Simulation summary

formula, space group, functional, computed E_gap [eV]
NaCaScGeO5, Cmme, r2SCAN meta-GGA, 4.72
orthorhombic BaLu2Te4, Pnma, HSE06 hybrid DFT, 1.33
orthorhombic Ta2BN, Cmcm, r2SCAN meta-GGA, 0.00
V2W3O14, P21/m, DD-r²SCANH with spin-orbit coupling, 2.85